Computed values

Q: What does rev-vdW-DF2 give for the decomposition of surface-bound CH2NH2 to surface-bound CH2NH and hydrogen adatom on Cu(111)?
A: The N–H distance in the transition state, breaking bond is 1.47 Å, the imaginary frequency of the transition state (magnitude, rigid slab) is 1146 cm-1, the q_ads(TS), net Bader charge is 0.21 e and the zero-point vibrational energy correction to the forward reaction barrier is -0.26 eV.

Task: estimate the GGA-PBEsol result for wz-GaN:Mg,W with 6.25% Mg and 2.08% W as percentages of all cation sites (unstressed single-domain crystal, disorder represented by a single Ga44Mg3WN48 quasirandom cell) (remark: not checked against measurements).
Answer: elastic stiffness coefficient c11 (Voigt notation) 322 GPa, elastic stiffness coefficient c12 (Voigt notation) 125 GPa, elastic stiffness coefficient c13 (Voigt notation) 93 GPa, elastic stiffness coefficient c33 (Voigt notation) 343 GPa and elastic stiffness coefficient c44 (Voigt notation) 85 GPa